orthorhombic In4Ag2AsPTe4 (space group C222) / DFT (LDA) (remark: doubtful: it includes the strain energy of another functional's geometry) / energy of mixing from AgIn2AsTe2 and AgIn2PTe2 in the I-4m2 structure: -0.038 meV/atom